First-principles data

compound  symmetry  case  functional  remark  result
Lu<sub>6</sub>Se<sub>5</sub>  C2/m  (001) plane strained biaxially by +1.6%  r2SCAN  -  longest Lu–neighbour distance in the first coordination sphere 2.936 Å; ε<sub>⊥</sub> (normal to the (001) plane) -1.585 %
LuAu3As2  C2/m, no. 12  10 GPa  PBEsol  doubtful  longest Lu–neighbour distance in the first coordination sphere 3.465 Å
Lu2OS2  P21/c  at 7.5 GPa  r2SCAN  -  longest Lu–neighbour distance in the first coordination sphere 2.205 Å; change in cell volume -6.248 %
lutetium(III) oxide (Lu<sub>2</sub>O<sub>3</sub>)  Cmcm  -  r2SCAN  -  longest Lu–neighbour distance in the first coordination sphere 2.674 Å
AlScLu<sub>2</sub>O<sub>6</sub>  C2/m  +3% axial strain in the [010] direction  r2SCAN  -  longest Lu–neighbour distance in the first coordination sphere 2.271 Å; mean strain normal to the load axis -0.661 %